## the (221) twin boundary in MnP-type NiSi
DFT (r2SCAN) results
remark: a lower structure may exist
distance from the center of the largest interstitial hole to the nearest nucleus: 2.20 angstrom

## Al-rich APB in CsCl-structure OsAl, boundary plane (1 1 1), APB vector 1/2[1 -1 1]
DFT (r2SCAN) results
maximum interstitial hole radius, hole centre to nearest atom centre: 1.74 angstrom

## Σ3 [1-10] tilt ATGB in fcc Cu with (110) and (114) terminating planes
DFT (r2SCAN) results
distance from the center of the largest interstitial hole to the nearest nucleus: 1.90 angstrom

## boundary of a (11-22) twin in WC (structure type WC)
DFT (r2SCAN) results
distance from the center of the largest interstitial hole to the nearest nucleus: 1.82 angstrom

## (1 1 -2 11)[1-100] symmetric tilt grain boundary in hcp Ru
DFT (r2SCAN) results
distance from the center of the largest interstitial hole to the nearest nucleus: 2.23 angstrom

## (111)[1-10] symmetrical tilt grain boundary in TiO$_2$ with the rutile structure
DFT (r2SCAN) results
remark: may depend on the cell's size
distance from the center of the largest interstitial hole to the nearest nucleus: 1.94 angstrom

## Σ35 (513)[11-2] symmetric tilt grain boundary in rock-salt MgO
DFT (r2SCAN) results
distance from the center of the largest interstitial hole to the nearest nucleus: 2.25 angstrom

## Σ25 (534)[11-2] symmetric tilt grain boundary in diamond-cubic Si
DFT (r2SCAN) results
distance from the center of the largest interstitial hole to the nearest nucleus: 2.76 angstrom

## antiphase boundary on (0 1 1) with displacement vector 1/2[1 0 0] in fluorite CoSi2
DFT (r2SCAN) results
maximum interstitial hole radius, hole centre to nearest atom centre: 2.30 angstrom

## the asymmetric 43.1° grain boundary (3 -15 5)/(13 -9 3) (Σ37) in CsCl-type RuAl
DFT (r2SCAN) results
maximum interstitial hole radius, hole centre to nearest atom centre: 2.20 angstrom

## ~[0.57 -0.57 0.57] fault (initially a 1/2[1 -1 1](1 2 1) APB) in ScAl (CsCl structure)
DFT (r2SCAN) results
remark: it slid to another displacement vector as it relaxed
maximum interstitial hole radius, hole centre to nearest atom centre: 2.03 angstrom

## asymmetric 48.2° grain boundary (5 -7 1)/(-1 -1 1) (Σ15) in L12 Al3Sc
DFT (r2SCAN) results
maximum interstitial hole radius, hole centre to nearest atom centre: 2.41 angstrom